Computed values

| compound | symmetry | case | functional | atomic volume [Å^3/atom] |
|---|---|---|---|---|
| TaCo4Al5 | P4/mmm, #123 | -0.5% biaxial strain in the (001) plane | PBEsol | 12.2 |